First-principles data

r²SCAN predicts that GeSi3C3Sn in Pm (at 7.5 GPa) has a density of states within about 0.2 eV of the Fermi level of 0.085 states/eV per atom.
PET-MAD-S 1.6 (machine-learned potential) predicts that ordered W₀.₅Mo₀.₅S₃ in P4/mmm has a lowest optical phonon at the zone centre (negative if imaginary) of -49.17 cm⁻¹.
GGA-PBE gives ordered Hg₀.₈Mg₀.₂Se₀.₂Te₀.₈ in I4̄ (+0.75% strain applied along the [110] axis) an energy relative to the unstrained cell of 0.133 meV/atom and a uniaxial stress, positive in tension of 0.195 GPa.
GGA-PBEsol gives GeC₃Si₆ in Cm (+1% isotropic strain within the (001) plane) a volume of 14.3 Å³ per atom.